At the PBEsol level, the (100) surface of NaZnSb (space group P4/nmm) (6.6 Å film) shows a mean distance to the closest neighbouring atom of 2.807 Å, a z_max − z_min of the slab's atomic positions of 4.914 Å and a shortest interatomic distance d_min of 2.589 Å.

At the PBE level, the (010) V2HfTa2C5 surface (space group Imm2, no. 44) (t_film = 6.6 Å) shows a mean distance to the closest neighbouring atom of 2.123 Å, a z_max − z_min of the slab's atomic positions of 4.569 Å and a shortest interatomic distance d_min of 1.987 Å.

According to PBE+D3(BJ), a 2D form of HfSnS3Se (space group Cm, no. 8) (N = 2 layers) has a mean distance to the closest neighbouring atom of 2.573 Å, an out-of-plane distance between the outermost atoms of 9.011 Å and a mean layer spacing of 5.906 Å.

At the rev-vdW-DF2 level, a 2D form of Zr2WTiSe8 (space group P2/m, no. 10) (layer count 1) shows a mean distance to the closest neighbouring atom of 2.592 Å, an out-of-plane distance between the outermost atoms of 3.319 Å, a cell length a of 6.184 Å and a unit-cell edge length b of 7.156 Å.

At the r²SCAN level, the (010) LaTaO4 surface (space group P2/c, no. 13) (t_film = 17.0 Å) shows a mean distance to the closest neighbouring atom of 1.988 Å, a z_max − z_min of the slab's atomic positions of 16.02 Å and a shortest interatomic distance d_min of 1.835 Å.

At the PBEsol level, the (001) Rh3Te4 surface (space group C2/m, no. 12) (t_film = 17.8 Å) shows a mean distance to the closest neighbouring atom of 2.609 Å, a z_max − z_min of the slab's atomic positions of 16.95 Å and a shortest interatomic distance d_min of 2.563 Å.

According to r²SCAN, the (010) PtPdGeSi surface (space group Pmc2_1, no. 26) (t_film = 18.3 Å) has a mean distance to the closest neighbouring atom of 2.445 Å, a z_max − z_min of the slab's atomic positions of 17.11 Å and a shortest interatomic distance d_min of 2.357 Å.

According to PBE, the (110) ordered Ge0.5Si0.5O2 surface (space group C222_1, no. 20) (t_film = 15.2 Å) has a mean distance to the closest neighbouring atom of 1.653 Å, a z_max − z_min of the slab's atomic positions of 14.08 Å and a shortest interatomic distance d_min of 1.611 Å.

According to PBE, the (010) WMoC surface (space group Pna2_1, no. 33) (t_film = 12.2 Å) has a mean distance to the closest neighbouring atom of 2.086 Å, a z_max − z_min of the slab's atomic positions of 10.77 Å and a shortest interatomic distance d_min of 2.025 Å.

At the PBE level, the (11-20) PtTe surface (space group R-3m, no. 166) (t_film = 4.0 Å) shows a mean distance to the closest neighbouring atom of 2.495 Å, a z_max − z_min of the slab's atomic positions of 2.057 Å and a shortest interatomic distance d_min of 2.495 Å.

According to PBE, the (110) surface of zinc-blende GaAs (space group F-43m) (4.1 Å film) has a mean distance to the closest neighbouring atom of 2.429 Å, a z_max − z_min of the slab's atomic positions of 2.532 Å and a shortest interatomic distance d_min of 2.429 Å.

According to r²SCAN, the (010) TiMo2S4 surface (space group C2/m, no. 12) (t_film = 4.7 Å) has a mean distance to the closest neighbouring atom of 2.339 Å, a z_max − z_min of the slab's atomic positions of 3.975 Å and a shortest interatomic distance d_min of 2.194 Å.